Ga<sub>4</sub>Mg<sub>7</sub>La<sub>3</sub> (space group C2/m, monoclinic) by r2SCAN => volume-normalized absorption cross section of a small nanosphere in water (400–700 nm) 17 μm²/μm³, volume-normalized absorption cross section of a small nanosphere in water (700–1350 nm) 4.7 μm²/μm³
monoclinic WZnSr<sub>2</sub>O<sub>6</sub> by r²SCAN shifted to the HSE06 gap => direct-transition absorption onset at α = 1 × 10⁴ cm⁻¹ 4.80 eV, calculated absorption onset energy minus bandgap 0.20 eV, direct-transition absorption onset at α = 10 × 10⁴ cm⁻¹ 4.91 eV, α<sub>direct</sub> at λ = 589 nm 0.00 per μm, η<sub>max</sub> of an ideal 0.5 μm thick solar cell (direct transitions only) 0.0 %